Computed values

At the rVV10 level, a sheet of AuHS in Aem2 (3 layers) shows a cleavage energy of 0.4 J/m².
At the PBEsol level, a neutral H interstitial in CsH2N in P1 (52-atom cell, from the pure elements) (remark: doubtful: the cell isn't fully relaxed) shows a formation energy of 0.2 eV.